Simulation summary

Crystal, Case, Method, Remark, Ead (negative = bound) [eV], "Reaction energy to form it from the gases CH4, H2O and H2 [eV]"
acetylacetone (Hacac) adsorbed on the Ir(100) surface, Hacac: acetylacetone (enol), optB88-vdW//rev-vdW-DF2, the same calculation in rev-vdW-DF2 missed its lab check, -2.19, 3.04